Computed values

Ca2Ni3Cu (R-3m) | DFT (r2SCAN) | spectral width of the indefinite-permittivity range 0.00 eV | ⟨ε_2^inter⟩ (800–2500 nm) 41
LaPt7Sb2P2 (I4/mmm) | DFT (r2SCAN) | spectral width of the indefinite-permittivity range 0.00 eV | ⟨ε_2^inter⟩ (800–2500 nm) 42
Rh2AgSi (P4/mmm) | DFT (r2SCAN) | spectral width of the indefinite-permittivity range 0.00 eV | ⟨ε_2^inter⟩ (800–2500 nm) 26
SrAu2Zn6 (P4/mmm) | DFT (r2SCAN) | spectral width of the indefinite-permittivity range 0.00 eV | ⟨ε_2^inter⟩ (800–2500 nm) 39
Ca2AgZn4Al3 (P-4m2) | DFT (r2SCAN) | spectral width of the indefinite-permittivity range 0.00 eV | ⟨ε_2^inter⟩ (800–2500 nm) 27
YAg2Sn2 (P4/nmm) | DFT (r2SCAN) | spectral width of the indefinite-permittivity range 0.25 eV | ⟨ε_2^inter⟩ (800–2500 nm) 29
MgAuGa (P-62m) | DFT (r2SCAN) | spectral width of the indefinite-permittivity range 0.00 eV | ⟨ε_2^inter⟩ (800–2500 nm) 55
Ca2Ir2GaAl3 (Cm) | DFT (r2SCAN) | spectral width of the indefinite-permittivity range 0.00 eV | ⟨ε_2^inter⟩ (800–2500 nm) 28